DFT results

According to DFT (r2SCAN), SrNiAuZn (space group R3m, rhombohedral) has an E_form of -0.4 eV per atom. According to DFT (r2SCAN), ordered TiZrGe0.5Si0.5 (space group P4mm, tetragonal) has an E_form of -0.5 eV per atom. At the LAK level, ScAgSe2 (space group P2/m, monoclinic) (remark: doubtful: it includes the strain energy of another functional's geometry) shows an E_form of -1.2 eV per atom. At the SCAN+rVV10 level, ordered Hf3Te0.5Se1.5 (space group Amm2, orthorhombic) shows an E_form of -0.9 eV per atom. At the PET-OMAD-S (machine-learned potential) level, Ag3Cu (space group Pm-3m) shows an E_form of 0.1 eV per atom. According to DFT-PBEsol, Mg2NiPd (space group Fm-3m, cubic) has an E_form of -0.4 eV per atom. According to MACE-MPA-0 (machine-learned potential), Mg4BiSbAs2O12 (space group Amm2, orthorhombic) has an E_form of -2.1 eV per atom. At the DFT-PBEsol level, Cs2AlF5 (space group P4/mmm, tetragonal) shows an E_form of -3.3 eV per atom. According to r2SCAN+D3(BJ), ordered Au2Te0.5Se0.5 (space group P4mm, tetragonal) has an E_form of 0.0 eV per atom. According to DFT (r2SCAN), TaW2N3 (space group P31m, trigonal) has an E_form of -0.3 eV per atom. According to LAK, TaW2Mo (space group F-43m, cubic) has an E_form of -0.1 eV per atom. According to DFT-PBEsol, ordered Cs0.5Na0.5LiTe (space group P4mm, tetragonal) has an E_form of -1.0 eV per atom.